DFT results

r2SCAN predicts that BaHfSnTe₅ (space group C2/m, no. 12) has a net spin moment of 0.00 μ_B/atom.

r2SCAN predicts that Ga₃O₂N (space group Pnma, no. 62) has a net spin moment of 0.00 μ_B/atom.

r2SCAN gives KTiCd5 (space group P21/m) a net spin moment of 0.00 μ_B/atom.

r2SCAN gives InMoO (space group P-3m1) a net spin moment of 0.00 μ_B/atom.

r2SCAN predicts that FeNi₂Au (space group Immm, no. 71) (remark: the magnetic order is undecided) has a net spin moment of 1.12 μ_B/atom.

r²SCAN+rVV10 gives NbVO4F2 (space group P31) a net spin moment of 0.00 μ_B/atom.

r²SCAN+rVV10 predicts that ScGeSeF5 (space group Imma) has a net spin moment of 0.00 μ_B/atom.

r²SCAN+rVV10 gives AgCu₂PO₄ (space group P4/n, no. 85) a net spin moment of 0.00 μ_B/atom.

r²SCAN+U gives Zn₃VO₅ (space group P2₁, no. 4) (remark: the magnetic order is undecided) a net spin moment of 0.11 μ_B/atom.

r²SCAN+rVV10 predicts that In₂SbSe₅ (space group P-3m1, no. 164) has a net spin moment of 0.00 μ_B/atom.

r2SCAN gives CaHf5Pd (space group P21/m) a net spin moment of 0.00 μ_B/atom.

r2SCAN predicts that AuGaSiF6 (space group P3) has a net spin moment of 0.00 μ_B/atom.